Computed values

## Bi5RbTe8 (C2/m, No. 12)
r2SCAN+rVV10 results
volume: 38 Å³/atom

## zircon-type HfSiO4, migration of the Al interstitial, triply positive
CCSD(T) embedded in RPA+ results
remark: this method missed its lab check
migration barrier (along [0 0 1]): 0.57 eV

## ZnCdSeS(10-12) (P3m1, No. 156), terminated by half a layer of Cd, with Se beneath, from the bulk band edges
HSE06 results
electron affinity: 4.0 eV

## Pt4BaSi4(100) (I4/m, No. 87), Ba-terminated, with 2 Si beneath and, on the other side, terminated by 2 Si, with Pt beneath
r²SCAN results
mean surface energy: 1.11 J/m²
mean tensile surface stress averaged over directions: 1.8 N/m

## CaV2O6 (C2/m)
r2SCAN with HSE06 band edges results
remark: only lower bounds
p type limit above valence band: 1.98 eV
n type limit below conduction band: 0.38 eV

## arsenopyrite-type RhP2 (P21/c), (100) surface, ending in P over Rh, from the bulk band edges
r²SCAN results
electron affinity: 4.8 eV

## Ba2NF (R-3m), (10-14) surface, ending in Ba over NF, from the bulk band edges
r²SCAN results
electron affinity: 0.9 eV

## bridgmanite (MgSiO3), Mn atom occupying a Mg lattice site (Mn_Mg), at the chemical potential limit most favorable to the defect
r2SCAN with HSE06 band edges results
formation energy with Fermi level in mid gap: 0.25 eV

## tungstenite (WS2) (P63/mmc, No. 194), Ni atom occupying a W lattice site (Ni_W)
HSE06 results
transition level above valence band (0/-1): 0.70 eV
transition level below conduction band (0/-1): 0.96 eV
transition level above valence band (-1/-2): 1.49 eV
transition level below conduction band (-1/-2): 0.17 eV

## CaSe2O5(011) (Pbca, No. 61), terminated by half a layer of O, with half a layer of O and Se beneath
r²SCAN results
surface energy: 0.5 J/m2

## bixbyite Y2O3, Si atom occupying an Y lattice site complexed with a Si atom occupying an Y lattice site (Si_Y–Si_Y)
PBE0 results
remark: the host may rearrange around Si_Y–Si_Y(-2)
binding energy (positive if they attract) (Si_Y(-1) + Si_Y(-1) → Si_Y–Si_Y(-2)): 0.67 eV

## SnAg2BaS4(010) (I222, No. 23), terminated by 2 S, with BaAg2Sn beneath
r²SCAN results
outer atoms move out from slab middle (S): 0.06 Å

## ScAgBaSe3 (P21/m, No. 11), Gd atom occupying an Ag lattice site (Gd_Ag), at the chemical potential limit most favorable to the defect
r2SCAN+rVV10 with HSE06 band edges results
remark: further charges may be stable
formation energy with Fermi level in mid gap: 3.05 eV

## ScLaC (Pmmn, No. 59)
r2SCAN+rVV10 results
exfoliation energy: 64.5 meV/Å²
exfoliation energy: 176 meV/atom
layer states at Fermi level: 0.66 per eV per atom
layer work function: 2.59 eV
layer net moment: 1.26 μB per formula unit

## PF5(110) (I4/m, No. 87), F-terminated, with F and PF beneath, from the bulk band edges
r2SCAN+rVV10 results
electron affinity: 3.2 eV

## Al5O9B(110) (Cmc21, No. 36), terminated by O (out of AlO2), with AlO (out of AlO2) and Al beneath, from the bulk band edges
r²SCAN results
ionization potential: 8.4 eV

## Ru4Al3B2 (P4/mmm), (210) surface, ending in half a plane of Ru2Al over B
r²SCAN results
work function: 4.5 eV

## Zn2CaAs2 (P-3m1, No. 164), As on the Zn site (As_Zn), at the chemical potential limit most favorable to the defect
r2SCAN with HSE06 band edges results
remark: further charges may be stable
formation energy with Fermi level at valence band top (charge +1): 1.32 eV
formation energy with Fermi level at valence band top (charge 0): 2.60 eV

## BaW2TeO9 (P21), Ba and Te on each other's sites, charge: 0
r²SCAN results
remark: ends as another defect, in which an exchanged atom lies far from the site that it was given
energy to exchange two nearby atoms: 1.76 eV

## PbFCl-type BaClF(001), Cl-terminated, with Ba beneath
r²SCAN results
tensile surface stress averaged over directions: 0.7 N/m

## YZn3N3 (P63/mmc), interstitial H, in the growth that favours it most
r2SCAN with HSE06 band edges results
formation energy with Fermi level in mid gap: 0.86 eV

## TaSrF7(001) (P21/m, No. 11), terminated by half a layer of F, with half a layer of F and TaF2 beneath, from the bulk band edges
HSE06 results
ionization potential: 11.4 eV

## α-VIr (Cmmm), (010) surface, ending in half a plane of V over Ir
r²SCAN results
outer atoms move out from slab middle (V): -0.19 Å

## Bi2La4S9(100) (Pnma, No. 62), terminated by half a layer of S, with S, La, BiS, Bi, S, S, S, S, La, La, La, S, S, S, S, La, La, La, S, S, S, S, Bi, BiS, La, S, 2 S and S beneath, from the bulk band edges
HSE06 results
electron affinity: 4.4 eV

## Ga2MgSiAs4 (I-42m, No. 121), C atom occupying an As lattice site (C_As)
r2SCAN with HSE06 band edges results
remark: further charges may be stable
unpaired electrons (charge 0): 1
unpaired electrons (charge -1): 0.00

## AlAuTe2 (Ibam, No. 72), vacancy on the Al sublattice (V_Al)
r2SCAN+rVV10 with HSE06 band edges results
unpaired electrons (charge +1): 0.00
unpaired electrons (charge 0): 1
unpaired electrons (charge -1): 0.00
unpaired electrons (charge -2): 1
unpaired electrons (charge -3): 0.00

## L10 PtCo(100), terminated by half a layer of Co, with Pt beneath
r²SCAN results
tensile surface stress averaged over directions: 1.5 N/m

## diamond-cubic Ge, monovacancy complexed with substitutional B (V_Ge–B_Ge)
HSE06 results
remark: shallow levels aren't counted
highest stable charge: 0 e
lowest stable charge: -3 e

## rock-salt CdO, F atom occupying an O lattice site (F_O)
HSE06 results
transition level above valence band (+1/0): 0.90 eV
transition level below conduction band (+1/0): 0.00 eV

## alpha-quartz GeO2 (P3121), F on O's site next to Hf on Ge's site
HSE06 results
binding energy (positive if they attract) (Fermi level at the host's own trapped hole's level): 0.32 eV
binding energy (positive if they attract) (Fermi level at mid-gap): 0.49 eV
binding energy (positive if they attract) (between neutral defects): 0.37 eV

## diamond cubic Si, substitutional Ga complexed with substitutional B (Ga_Si–B_Si)
r²SCAN results
transition level above valence band (0/-1): 0.12 eV
transition level above valence band (-1/-2): 0.33 eV

## Cu2MgSiSe2S2 (Fmm2), Si vacancy
HSE06 results
transition level above valence band (+2/+1): 0.40 eV
transition level below conduction band (+2/+1): 2.01 eV
transition level above valence band (+1/0): 0.82 eV
transition level below conduction band (+1/0): 1.59 eV
transition level above valence band (0/-1): 0.94 eV
transition level below conduction band (0/-1): 1.47 eV